When ZrPtS3Te (space group P3m1, #156) is calculated with r2SCAN+D3(BJ) (remark: without LO-TO splitting), the highest phonon wavenumber at q = 0 (without LO–TO splitting) is 329 cm-1. When Ru7Al (space group Fm-3m, #225) is calculated with r2SCAN meta-GGA, the near-Fermi-level density of states (DOS, window half-width ≈ 0.2 eV) is 1.119 states/eV per atom. We ran HSE06 hybrid DFT on L21 MnFe2Ga (remark: not the ground state; doubtful) and found that its lowest optical phonon frequency at Γ (imaginary shown as negative) is -126.3 cm-1. When NbRu3B (space group Pm-3m, #221) is calculated with SevenNet-l3i5 (machine-learned potential), the enthalpy of formation is -0.2 eV/atom.